DFT results

When an In atom (with a share of the trapped electrons; neighbours O at 2.06, 2.15, 2.18 and 2.27 Å; nearest metal In at 2.82 Å; 2.25 Å from the defect) at an O vacancy holding one H (charge -1; as H on metal; the missing O was bonded to 3 In; nearest metals In at 1.7 Å, In at 2.0 Å, In at 2.3 Å, In at 2.9 Å and Zn at 3.4 Å) in amorphous In-Zn-O with In:Zn = 5:1 is calculated with r2SCAN meta-GGA (remark: such values missed their lab check, which had only other elements; a learned potential made the glass; the structure isn't a minimum in HSE06; it may ionize in a larger cell; metals trap two of the electrons, and in HSE06 such forms are almost never as stable as charge +1), the ¹¹⁵In NMR quadrupolar coupling parameter C_Q is -266 MHz and the quadrupolar asymmetry parameter ηQ is 0.70.

When an In atom (with a share of the trapped electrons; neighbours O at 2.10, 2.18, 2.26, 2.26 and 2.33 Å; nearest metal In at 3.13 Å; 1.9 Å from the defect) at an O vacancy (charge 0; the missing O was bonded to 4 In; nearest metals In at 1.8 Å, In at 1.9 Å, In at 2.4 Å, In at 2.5 Å and Ga at 3.5 Å) in amorphous In-Ga-O with In:Ga = 2:1 is calculated with r2SCAN meta-GGA (remark: such values missed their lab check, which had only other elements; a learned potential made the glass; the sign means little, as η is near 1), the ¹¹⁵In NMR quadrupolar coupling parameter C_Q is 182 MHz and the quadrupolar asymmetry parameter ηQ is 0.91.